Simulation summary

Ti<sub>2</sub>PtS<sub>4</sub>Se<sub>2</sub> (P3m1) by r2SCAN+D3(BJ) → lowest zone-center optical phonon frequency (negative if imaginary) 25.54 1/cm
Tl2Ga2Se3Te (R3m) by SCAN+rVV10 → formation enthalpy -0.3 eV/atom
magnesium cadmium mercury selenide MgCd<sub>2</sub>Hg<sub>2</sub>Se<sub>5</sub> (I-4m2), -3.6% axial strain in the [110] direction by HSE06 hybrid DFT → lattice parameter a 4.287 Å, cell parameter along the c axis 30.99 Å, calculated density 6.101 g/cm3, average distance from each atom to its closest neighbor 2.636 Å, shortest Se–X distance (X in the first shell) 2.584 Å, d<sub>max</sub> from Se to its first coordination shell 2.667 Å
VCu (Pm-3m) by RPA@PBEsol (remark: doubtful: it includes the strain energy of another functional's geometry) → formation enthalpy 0.2 eV/atom